amorphous La0.6Al0.4O1.5 on 4H-SiC was studied in r2SCAN with hybrid band edges (remark: a learned potential made the glass; this method failed a lab check: barrier for electrons), where its electron barrier height equals 0.584 eV.
Within r2SCAN+rVV10 with HSE06 band edges, CaSnF₆(112̄0) (R3̄) covered by Al(100) (Fm3̄m), fit 3 (remark: this method failed a lab check: a barrier's change between two metals on one substrate) is found to have an electron barrier height of 0.431 eV and a hole barrier height of 7.54 eV.